At the DFT-HSE06 level, the (10-10) surface of Ge3Si (space group P63mc) (13.7 Å film, hydrogen-capped) shows a calculated direct gap Eg,dir of 1.345 eV.
According to PBE+D3(BJ), InGaSb2 (space group I-42d) (remark: doubtful: it includes the strain energy of another functional's geometry) has a formation energy per atom of -0.07 eV/atom.
According to DFT-r2SCAN, the (010) surface plane of scandium indium aluminum nitride (Sc₃InAlN₅) (space group Cm) (d_slab = 8.9 Å) has a valence band maximum below the vacuum level of 4.19 eV.
At the PBE0@PBE level, the (0001) surface of beta-Si3N4 (space group P63/m) (4.4 Å film) shows a valence band maximum below the vacuum level of 7.13 eV.
At the MACE-MPA-0 (machine-learned potential) level, aluminum gallium oxide (AlGaO₃) (space group R-3) shows a volume per atom of 10.0 Å³/atom.
According to PBE+U, anti-CdI2-type Ti₂O has a density of states N(E) averaged over approximately EF ± 0.2 eV of 0.366 states/eV per atom.
According to DFT-PBEsol, the (111) surface plane of ThTl₃ intermetallic (space group Pm-3m) (d_slab = 5.5 Å) has a density of states N(E) averaged over approximately EF ± 0.2 eV of 1.025 states/eV per atom.
At the PBE+rVV10L level, a (110) film of sodium chloride (NaCl) (roughly 8 Å in thickness, outermost Na sites occupied by K) shows an EA of 1.33 eV.
At the r2SCAN+rVV10 level, indium aluminum gallium phosphide (In₃AlGaP₅) (space group Cm) shows a volume per atom of 23.2 Å³/atom.
According to DFT-PBEsol, the alpha-CuInSe₂ (110) surface (d_slab = 6.1 Å) has an EA of 4.53 eV. In experiments on CuInSe2 (I-42d), the electron affinity is 4.58 eV.
According to DFT-PBE, the Bi_Ge defect (site 4 of 5) in ordered Ge₀.₆₂₅Si₀.₃₇₅ (space group P3m1) (1 in every 45 substituted) has a unit cell dimension a of 3.994 Å, a c lattice constant of 13.11 Å, an average distance from the dopant site to its 4 nearest neighbors of 2.698 Å and a volume change per atom of 1.269 %.
At the DFT-r2SCAN level, the (11-20) surface plane of hafnium tantalum nitride (HfTaN₂) (space group P-6m2) (d_slab = 9.0 Å) shows a density of states N(E) averaged over approximately EF ± 0.2 eV of 0.421 states/eV per atom.
According to EAM (force field), the Ni (001) surface (d_slab = 15.6 Å) has a surface energy of 1.57 J/m2. Experimentally, Ni (Fm-3m) has a mean surface energy of 1.82 J/m².
At the DFT-PBE level, Si3CGe2 (space group Cm) shows a density of states N(E) averaged over approximately EF ± 0.4 eV of 0.137 states/eV per atom.
At the PET-OMAD-S (machine-learned potential) level, lithium barium nitride (Li₄BaN₂) (space group I4₁/amd) shows a lowest optical phonon frequency at Γ (imaginary shown as negative) of 57.23 cm^-1.
At the optB88-vdW level, the ordered Ga₀.₂Al₀.₈As (010) surface (space group Cm) (d_slab = 6.0 Å) shows a calculated energy band gap of 0.48 eV.
At the DFT-PBE level, the S_N defect (next to 2 Hf and 4 Ti) in Hf₃TiC₂N₂ (space group P4mm) (1 in every 8 substituted) (remark: doubtful) shows a substitutional energy of 1.04 eV.
According to PBE+D3(BJ), the Zn_In defect in ordered In₀.₅Ga₀.₅Se (space group P-3m1) (1 in every 8 substituted) has a unit cell dimension a of 3.899 Å, a c lattice constant of 16.14 Å, an average distance from the dopant site to its 4 nearest neighbors of 2.459 Å and a volume change per atom of -1.923 %.
At the r2SCAN+rVV10 level, the N_O defect (site 1 of 4) in ordered Hf₀.₅Ti₀.₅O₂ (space group P2₁/m) (1 in every 16 substituted) shows a total spin moment per cell of 1 Bohr magnetons and a maximum atom-resolved spin moment of 0.616 Bohr magnetons.
According to DFT-PBE, the V_N× defect in ordered Sc₀.₅Al₀.₅N (space group R-3m) (supercell of 28 atoms) has a mean outward relaxation of the nearest neighbours around the defect of 0.066 Å and a largest displacement of a host atom of 0.087 Å.
At the DFT-r2SCAN level, the LaNiBP (100) surface (space group P4/nmm) (d_slab = 10.1 Å) shows a density of states N(E) averaged over approximately EF ± 0.2 eV of 0.389 states/eV per atom.
At the DFT-PBEsol level, barium zirconium titanium oxide (Ba₂ZrTiO₆) (space group P4/mmm) shows a unit cell dimension a of 5.747 Å, a c lattice constant of 4.100 Å, a ρ of 6.251 g/cm3, an average nearest-neighbor distance of 2.173 Å and an avg. distance from Ba to its 12 NNs of 2.882 Å.
At the DFT-PBE level, In2BrCl (space group Pm) (remark: doubtful: the cell and its end members may not have kept one structure) shows a mixing energy relative to InBr and InCl in the Cmcm structure of 5.653 meV per atom.
According to DFT-PBE, Zr3NbC4 (space group R-3m) has a unit cell dimension a of 3.286 Å and a c lattice constant of 32.24 Å.